Simulation summary

According to r2SCAN on r2SCAN+rVV10 geometries, a freestanding (001)-oriented monoclinic ZrO<sub>2</sub> (P21/c) thin film with a thickness of 6 cation layers (2×1 cell, bare, doped with 2 Gd for Zr and 1 O vacancy per 54 Å² cell, dopants in the second cation layer) (remark: the same calculation in r2SCAN+rVV10 missed its lab check; includes a lasting rearrangement of the host; includes the doped film's leaving its phase with the dopants in the middle) has a ΔE<sub>seg</sub> with respect to the film centre (negative favours segregation) of -0.296 eV per Gd.

At the PBEsol on r2SCAN+rVV10 geometries level, an unsupported 6-cation-layer slab model of the rutile (P42/mnm) TiO<sub>2</sub> (110) surface (2×1 cell, bare, doped with 2 Gd for Ti and 1 O vacancy per 38 Å² cell, dopants in the second cation layer) (remark: the same calculation in r2SCAN+rVV10 missed its lab check) shows a ΔE<sub>seg</sub> with respect to the film centre (negative favours segregation) of -0.234 eV per Gd.